Computed values

| Crystal | Space group | Method | Remark | Result |
|---|---|---|---|---|
| Ca6AgIn2 | P42/mnm | DFT-r2SCAN | - | volume 31.4 A^3/atom |
| Ag$_{3}$PF$_{6}$Cl$_{2}$ | C2/m | DFT-HSE06 | - | calculated bandgap 3.64 eV |
| CdCs$_{6}$S$_{4}$ | P6$_{3}$mc | r2SCAN+rVV10 | - | CBM effective mass 0.47 m0 |
| ZrSc$_{2}$YS$_{4}$ | P2/m | DFT-r2SCAN | - | volume-normalised absorption cross-section of a small spherical particle in water over 400–700 nm 63 μm²/μm³; volume-normalised absorption cross-section of a small spherical particle in water over 700–1350 nm 2.5 μm²/μm³ |
| Ga$_{4}$In$_{2}$Ba$_{3}$ | P3m1 | DFT-r2SCAN | - | calculated bandgap 0.00 eV |
| Sc3Rh4Ga | R-3m | DFT-r2SCAN | - | average net Bader charge per Sc atom 1.57 e; average net Bader charge per Rh atom -1.25 e; average net Bader charge per Ga atom 0.27 e |
| RaSr4Ti5O15 | P4/mmm | DFT-r2SCAN | - | hole eff. mass (ab plane) 2.1 m0; m$_{h}$* (∥ c) 2.6 m0 |
| SnTe$_{2}$ | P6$_{3}$mc | r2SCAN+rVV10 | - | average net Bader charge per Sn atom 0.84 e; average net Bader charge per Te atom -0.42 e |
| InCuPdLa | R3m | DFT-r2SCAN | - | R at λ = 450 nm 40 %; R at λ = 550 nm 43 %; R at λ = 633 nm 51 %; R at λ = 650 nm 54 % |
| NaLa2AgSe4 | P2/m | DFT-HSE06 | - | calculated bandgap 2.45 eV |
| CsRa2BiO5 | Immm | DFT-r2SCAN | - | energy above the convex hull 0.0 meV atom⁻¹; energy of cohesion 4.21 eV per atom; theoretical density 7.87 g/cc; ΔH$_{f}$ (incl. SOC) -1.924 eV per atom |
| Al$_{2}$HfSi | Cmcm | DFT-r2SCAN | - | formation energy from the elements -0.35 eV per atom |
| Al$_{8}$BC$_{5}$ | R$\bar{3}$m | DFT-r2SCAN | - | formation energy from the elements -0.15 eV per atom |
| FeB | Cmcm | DFT-r2SCAN | - | volume-normalised absorption cross-section of a small spherical particle in water over 400–700 nm 16 μm²/μm³; volume-normalised absorption cross-section of a small spherical particle in water over 700–1350 nm 6.7 μm²/μm³ |
| Ni$_{3}$Ca$_{2}$ | Immm | DFT-r2SCAN | - | unscreened plasma frequency 3.26 eV; v$_{F}$,rms 3.55 ×10⁵ m/s; product of electrical resistivity ρ and carrier mean free path λ 17.6 ×10⁻¹⁶ Ω m²; plasma frequency along the direction where it is lowest 2.59 eV; largest intraband plasma frequency 3.76 eV; best-axis ρλ 12.8 ×10⁻¹⁶ Ω m² |
| Zn$_{6}$Y$_{2}$Ca | P6/mmm | DFT-r2SCAN | - | Y 4d orbital occupancy per atom 2.7; centre of gravity of the occupied Y 4d states with respect to the Fermi energy -1.84 eV; Zn 3d orbital occupancy per atom 10; centre of gravity of the occupied Zn 3d states with respect to the Fermi energy -7.20 eV |
| Zn$_{2}$Zr | P6$_{3}$/mmc | DFT-r2SCAN | - | shortest Zn–Zn distance 2.48 Å; shortest Zr–Zn distance 2.85 Å |
| InScO$_{3}$ | R$\bar{3}$ | DFT-r2SCAN | - | energy spacing of the two uppermost valence bands 0.00 eV |
| ThPtRa$_{2}$O$_{6}$ | Fm$\bar{3}$m | DFT-r2SCAN | - | O 2p orbital occupancy per atom 5.0; occupied O 2p band centre relative to the VBM -2.64 eV |
| MgSc2Br6 | C2/m | r2SCAN+rVV10 | - | CBM effective mass 2.80 m0 |
| InMgNaCl$_{6}$ | P$\bar{3}$1c | r2SCAN+rVV10 | - | shortest Mg–Cl distance 2.50 Å; shortest In–Cl distance 2.52 Å; shortest Na–Cl distance 2.79 Å |
| K2Co(SeO4)2·2H2O | P-1 | r2SCAN+U | - | elastic modulus c$_{45}$ 2.0 GPa; elastic modulus c$_{46}$ 1.6 GPa; elastic modulus c$_{56}$ 6.3 GPa |
| IrMnLi$_{2}$O$_{6}$ | C2 | r2SCAN+U | - | effective electron mass in the b direction 5.5 m0; conduction-band effective mass at 4° from the a axis 10 m0 |
| Ga$_{5}$InSr$_{3}$Ba$_{2}$ | P$\bar{6}$m2 | DFT-r2SCAN | metallic, and in good metals electrons carry most of the heat | B/G 1.86; compressional wave velocity 3.35 km/s; shear-wave speed c$_{s}$ 1.88 km/s; Debye velocity 2.09 km/s; Debye temperature 201 K; amorphous limit of the lattice thermal conductivity 0.42 W/mK |